Simulation summary

BaNi2Ge (space group R-3m) | MACE-MPA-0 (machine-learned potential) | formation energy -0.37 eV/atom
CaRuGa2 (space group Pnma, #62) | r²SCAN+SOC | formation energy -0.49 eV/atom
GaAl2N3 (space group P31m, #157) | SevenNet-l3i5 (machine-learned potential) | formation energy -1.14 eV/atom
LaTlInBiSe4 (space group P2/m, #10) | GGA-PBEsol | formation energy -0.85 eV/atom
YCu4P2 (space group P42/mnm, #136) | GGA-PBEsol | formation energy -0.61 eV/atom
Nb8B4Sn2SeS (space group Imm2, #44) | N12 (remark: doubtful: it includes the strain energy of another functional's geometry) | formation energy -0.78 eV/atom
Pb4Sn4Se2Te3S3 (space group C2/m, #12) | GGA-PBEsol | formation energy -0.41 eV/atom
NbCu2Zn3 (space group P4/mmm, #123) | r²SCAN+SOC (remark: doubtful: it includes the strain energy of another functional's geometry) | formation energy -0.12 eV/atom
MoPAs (space group Cmc21, #36) | GGA-PBEsol | formation energy -0.49 eV/atom
Ta3Nb4CN6 (space group I4mm, #107) | vdW-DF3-opt2 | formation energy -1.12 eV/atom
tin arsenide (space group I4mm, #107) | HSE (remark: doubtful: it includes the strain energy of another functional's geometry) | formation energy -0.05 eV/atom
VSn (space group I4/mmm, #139) | r²SCAN | formation energy -0.03 eV/atom
TaNbV2Ni12 (space group Fmm2, #42) | GGA-PBEsol | formation energy -0.30 eV/atom
chalcopyrite In0.5Ga0.5Sb | MS-PBEl (remark: doubtful: it includes the strain energy of another functional's geometry) | formation energy -0.12 eV/atom
Hf2RuZn (space group P4/mmm) | HSE (remark: doubtful: it includes the strain energy of another functional's geometry) | formation energy -0.57 eV/atom
lithium zinc germanate (space group Pmn21, #31) | MACE-MPA-0 (machine-learned potential) | formation energy -2.01 eV/atom